Formula & Symmetry & Case & Method & Atomic spin population (Voronoi partitioning) [electrons] & Integrated s spin density inside the atomic PAW sphere [electrons] & Spin-up minus spin-down p occupation in the atom's PAW sphere [electrons] & d contribution to the site's PAW-sphere spin magnetisation [electrons] \\
\hline
diamond cubic silicon & Fd-3m, No. 227 & N interstitial defect ($\mathrm{N_{i}}$), charge 0, spin 1/2, about Cs symmetry, nucleus: Si with 1 N at 1.77 Å and 3 Si at 2.33 to 2.46 Å, 3.01 Å from the atom with the most spin & HSE06 hybrid DFT & 0.015 & 0.006 & 0.004 & 0.001 \\